Calculated properties

gaseous W(PH3), name: (phosphine)tungsten
functional: binary-encounter-Bethe (BEB) theory on G0W0 levels//ωB97X-D3(BJ)
remark: not checked against measurements; a ground state's spin is unsure
maximum total electron-impact ionization cross section: 14.4 Å²
electron energy at which the ionization cross section peaks: 50 eV

CH3CNCH3 on the (101) face of Al/Cu-terminated θ-CuAl2
functional: rev-vdW-DF2
adsorbate net charge from Bader charge analysis: -1.03 e
work function change upon adsorption at one adsorbate per 1.41 nm²: -0.63 eV
upper end of the adsorbate's harmonic vibrational spectrum: 3019 cm-1

amorphous 1:1:4 indium-gallium-zinc oxide, O atom (bonded to 1 Ga and 2 Zn at 1.83 to 1.93 Å), defect-free, quenched sample 6
functional: HSE06 on r²SCAN geometries
remark: such values missed their lab check; a learned potential made the glass
oxygen-17 quadrupolar coupling C_Q: 3.68 MHz

Si0.5Ge0.5(100)-(2×1):Cl (one Cl per dimer atom), etch step (*Si)GeCl3 → *SiCl + GeCl2(g) (GeCl2 leaving; once the site has reacted with 2 HCl), at the Ge that starts bonded to Cl at 2.15, Cl at 2.15, Cl at 2.15 and Si at 2.43 Å, whose 2.15 Å bond breaks, whose 2.43 Å bond breaks, 1.22 nm² cell
functional: r²SCAN+rVV10
remark: includes the strain of a crowded layer; may include the relief of strain in an etched pit; one random arrangement of the alloy
ΔZPE (separated products minus reactants): -0.04 eV

amorphous Ga2O3, O atom (bonded to 3 Ga; 2.95 Å from the defect) at an O vacancy holding one H (charge +1; as H on metal; the missing O was bonded to 3 Ga; nearest metals Ga at 1.7 Å, Ga at 2.1 Å, Ga at 2.3 Å, Ga at 3.3 Å and Ga at 3.3 Å)
functional: r2SCAN meta-GGA
remark: not checked against measurements; a learned potential made the glass; without the cell's charged background, about 0.2 eV higher per unit of positive charge; with the core hole its sign may differ
initial-state O 1s core-level binding energy shift relative to the O average in the defect-free film: 0.37 eV
defect-induced initial-state shift in the O 1s binding energy of the same atom: -0.02 eV

zinc blende AlN co-doped with 12.5% Li and 25% Hf on the cation sites, stress-free, one quasi-random Al30Hf12Li6N48 cell
functional: r²SCAN+rVV10
effective coordination number of aluminum: 3.8
average bond distance of Al to its bonded neighbors: 1.898 Å
effective coordination number of lithium: 3.6
average bond distance of Li to its bonded neighbors: 2.068 Å
effective coordination number of hafnium: 3.9
average bond distance of Hf to its bonded neighbors: 2.039 Å

individual Cu adatom at the Pd(111) B-step with triangular microfacets
functional: r²SCAN+rVV10
remark: this method missed its lab check on barriers; the slab's magnetism may be an artefact
upper-terrace surface diffusion activation energy, hop mechanism: 0.116 eV
migration barrier along the step bottom, by hopping: 0.376 eV
step-descent barrier by hopping, from the upper step edge: 0.620 eV
Ehrlich–Schwoebel barrier for hopping (step-descent saddle energy minus terrace saddle energy): 0.554 eV
step-down diffusion barrier via atomic exchange, relative to the upper-edge site: 0.292 eV
ES barrier for descent by exchange, E_saddle(step) − E_saddle(terrace): 0.226 eV

HCOOH* → CHOH* + O* on Rh(111) precovered with 3.0 CH2CHCH2/nm², 1.01 nm² cell
functional: harmonic transition-state theory on RPBE//rev-vdW-DF2
remark: the reactant is unbound in this method, so this means little
log10 of the forward rate constant in s⁻¹ at 200 °C: -0.9
log10 of the forward rate constant in s⁻¹ at 300 °C: 1.4
log10 of the forward rate constant in s⁻¹ at 400 °C: 3.0

cuprite (Cu2O), Mg atom occupying a Cu lattice site (Mg_Cu), net spin 0 μB at charge +1 and 1 μB at charge 0
functional: HISS
remark: it has rearranged away from the named sites; such values missed their lab check
Franck–Condon energy EFC in final charge state +1, from the ground-state geometry of initial charge state 0: 0.29 eV
HR factor, q = +1, starting at the q = 0 geometry: 19
effective phonon frequency ħΩ for charge state +1 in the +1/0 configuration coordinate diagram: 14 meV
Franck–Condon energy EFC in final charge state 0, from the ground-state geometry of initial charge state +1: 0.23 eV
HR factor, q = 0, starting at the q = +1 geometry: 15
effective phonon frequency ħΩ for charge state 0 in the +1/0 configuration coordinate diagram: 13 meV

Cl substituting for the O of an O dangling bond backed by a single Al, near the a-Al2O3/monolayer WSe2 interface, 1.2 Å into the amorphous Al2O3 from interface 2
functional: HSE06+D3(BJ)
remark: one site in one model; the defect moves or rebonds away from this site; includes a wider rearrangement of the stack; not checked against measurements
passivation reaction energy (negative if exothermic) exchanging atoms with Cl2 molecules and O2 molecules (Fermi level at mid-gap of monolayer WSe2): 0.91 eV

HfZrO4 (space group Pc), pair made of a C atom occupying an O lattice site and a Ta atom occupying a Hf lattice site (C_O–Ta_Hf), polar orthorhombic phase, Hf and Zr in alternate (001) planes, charge 0, spin 1/2, on the O site with 2 Hf and 1 Zr at a mean 2.11 Å, about C1 symmetry, nucleus: Zr with 6 O at 2.04 to 2.30 Å and 1 C at 2.26 Å, 2.26 Å from the atom with the most spin
functional: PBEsol on HSE06 geometries
remark: hardly checked against measurements for such a metal; this charge is never the stable one; the isotropic part lacks core polarization
Zr-91 spin-dipolar hyperfine constant A_dip (A∥ = A_iso + 2A_dip): -1.47 MHz

gallium interstitial near the heterointerface of an amorphous Al2O3 film on amorphous InGaZn4O7, 4.7 Å into the amorphous Al2O3 from interface 1, bonded to 5 O at charge +3, bonded to 1 Al + 2 O at charge +1, Fermi level at the VBM of amorphous InGaZn4O7, against α-Ga
functional: HSE06 hybrid DFT
remark: one site in one model; not converged with the cell's size; a hybrid's energy for a metal is a doubtful reference; not checked against measurements
E^f (q = +3): -7.34 eV
E^f (q = +2): -3.76 eV

lone Mo adatom at a square-microfaceted A step on Zr(0001)
functional: DFT (PBEsol)
remark: the same calculation in r2SCAN+rVV10 missed its lab check on metal adatoms
Ead at the lower side of the step edge (isolated-atom reference, negative = stable): -6.419 eV

Al2O3 on InGaZnO4 (both amorphous), O vacancy with added 2 Cl (charge +2; 1.2 Å into the amorphous InGaZnO4 from the interface; nearest its centre are Cl at 1.0 Å, Cl at 2.0 Å and O at 2.0 Å) in a stack
functional: PBEsol on HSE06 geometries
remark: atoms' shifts narrowly missed their lab check; one small model of the interface; includes a wider rearrangement of the stack
initial-state O 1s BE with the defect minus that without it, for one atom 3.2 Å from the defect center: 0.16 eV
initial-state O 1s BE with the defect minus that without it, for one atom 3.3 Å from the defect center: 0.46 eV
initial-state Zn 2p BE with the defect minus that without it, for one atom 3.4 Å from the defect center: 0.40 eV
initial-state Al 2p BE with the defect minus that without it, for one atom 3.5 Å from the defect center: 0.26 eV
initial-state O 1s BE with the defect minus that without it, for one atom 3.6 Å from the defect center: -0.19 eV
initial-state O 1s BE with the defect minus that without it, for one atom 3.7 Å from the defect center: 0.19 eV

bare θ-TaN(0001), ending in Ta, ordered monolayer of the phosphonic acid C8H19O3P (R-PO(OH)2 → RPO3H* + ½ H2, R = octyl), 3.36 molecules per nm², 1 per cell
functional: rev-vdW-DF2
remark: not checked against measurements; the uncoated surface has a lower, rebuilt form; a packing that reacted further is lower, so the layer may not last
SAM formation energy per molecule vs the unfunctionalized surface and gas-phase precursor (negative if exothermic): -3.48 eV
reaction energy per unit area relative to the uncoated surface and gas-phase molecules (negative = favorable): -11.7 eV/nm²

uncoated GaN(10-10) substrate, ordered monolayer of the carboxylic acid C9H18O2 (R-COOH → RCOO* + H*, R = octyl, H* on a surface anion)
functional: BEEF-vdW on rev-vdW-DF2 geometries
remark: this kind of calculation missed its lab check
coverage Γ of lowest E per molecule (tested at 2.43, 3.04 and 4.06): 3.04 molecules/nm²

amorphous InGaZnO4 with 6.9 OH/nm², band of the O-H stretch of OH bonded to Ga (one mode per cell) at the reacting site before the step O-H* + O-SiH3* → (O)2SiH2* + H2 (earlier: SiH3(NiPr2) binds at O-H and loses NiPr2 as HNiPr2), 1.2 nm² cell
functional: DFT (PBEsol)
remark: such values missed their lab check in r2SCAN+rVV10; one small patch, and a learned potential made the glass
vibrational frequency in the harmonic approximation: 3705 cm-1

monoclinic HfO2 (space group P2_1/c), pair made of a Ca atom occupying a Hf lattice site and a Nb atom occupying a Hf lattice site (Ca_Hf–Nb_Hf), charge 0, spin 1/2, about C1 symmetry, nucleus: O with 2 Hf at 2.09 to 2.21 Å and 1 Ca at 2.27 Å, with the most spin
functional: HSE06 hybrid DFT
remark: this charge is never the stable one
¹⁷O isotropic hyperfine coupling constant: -42.9 MHz
¹⁷O anisotropic HFCC A_aniso (A∥ = A_iso + 2A_aniso): -124 MHz
¹⁷O quadrupolar coupling constant CQ: -15.1 MHz
asymmetry parameter η: 0.13
site spin magnetisation (Voronoi-cell integration): 0.843 electrons
site-projected net spin of s character (PAW sphere): 0.011 electrons

Al,V co-doped antipolar orthorhombic Pbca ZrO2 with 3.12% Al and 3.12% V on the cation sites, stress-free, one quasi-random Zr30AlVO64 cell
functional: DFT (PBEsol)
remark: not checked against measurements
relative energy (polar Pca2_1 phase = 0): 0.5 meV per formula unit

cubic Ge (space group Fd-3m), interstitial F at the perfect screw dislocation, Burgers vector 1/2⟨110⟩, line along ⟨110⟩, core structure: glide set, reconstructed with a double period, one defect per 16.1 Å of line
functional: r2SCAN meta-GGA
remark: this method missed its lab check in Si
defect–dislocation interaction energy, attraction counted as positive, Fermi energy 0.05 eV above the valence band edge: 1.00 eV
defect–dislocation interaction energy, attraction counted as positive, Fermi energy 0.15 eV above the valence band edge: 0.80 eV

amorphous In-Ga-Zn oxide (In:Ga:Zn = 3:2:1), O atom (neighbours Ga at 1.92 Å (which has 5 O), In at 2.09 Å (5 O), In at 2.16 Å (6 O), In at 2.47 Å (5 O); 3.69 Å from the defect) at an O vacancy (charge +2; the missing O was bonded to 2 In and 2 Ga; nearest metals In at 2.2 Å, Ga at 2.2 Å, Ga at 2.3 Å, In at 2.4 Å and In at 3.0 Å), 1 eV broadening, energy scale calibrated to ZnO's measured peak
functional: LAK with a full core hole on r²SCAN geometries
remark: not checked against measurements; a learned potential made the glass; includes a lasting rearrangement of the glass
O K-edge XAS peak cross-section (1st of 4 peaks): 0.61 Mb
O K-edge XAS intensity at the top of peak 2 of 4 (as a cross section): 0.96 Mb
O K-edge absorption cross section at the 3rd of 4 peaks: 1.00 Mb
absolute height of the 4th of 4 oxygen K-edge XAS peaks: 0.39 Mb

H-terminated 4H-SiC(0001) (one H per surface Si atom), etch step (*C)3SiH + H2O2(g) → (*C)2SiH(OH) + *C(OH) (H2O2 breaking the Si-C back bond), 0.98 nm² cell
functional: RPBE//r²SCAN+rVV10
remark: r2SCAN+rVV10 missed its lab check on barriers; a higher saddle may lie on the way; a lower path may exist; a structure isn't fully relaxed; on the hexagonally stacked one of this polytype's two terraces; other bonds change too; the saddle covers only part of the step; the saddle may be that of another motion
reaction barrier with an intermediate as the reference: 5.70 eV
E(TS) − E(separated reactants): 1.55 eV
reverse activation energy from an intermediate: 5.31 eV

bare Ni(111), surface Ni atom (bonded to 9 Ni, and to C of the adsorbate; 0.1 Å above the adsorbate-free surface's top heavy atom; one of 4 alike) beside the adsorbed product of the step CoCp(CO)2 → Co(C5H5)(CO)* + CO*, coverage 1.20 per nm²
functional: r²SCAN ΔSCF on r²SCAN+rVV10 geometries
remark: its lab check passed, but had no case like this; its calibration, in a metal, may not carry over; the product may have lower forms; about the mean of a spin-split line
Ni 2p3/2 core-level binding energy (CLBE, Fermi-level reference, aligned to one measured peak): 852.16 eV

cubic GaAs (space group F-43m), Sn_Ga at the As core of the vacancy-type Frank partial, Burgers vector 1/3⟨111⟩, line along ⟨110⟩, fault plane (111), lowest core structure found, one defect per 16.0 Å of line
functional: r2SCAN meta-GGA
shortest interatomic distance to Sn at the core in charge state +1: 2.59 Å
Loewdin partial charge of the tin atom at the dislocation core, for overall defect charge +1: 0.49 e
separation between the most favourable binding site and the centre of the dislocation core in charge state +1: 1.6 Å
Voronoi excess volume, before segregation, of its most favourable core site at charge +1: 2.6 %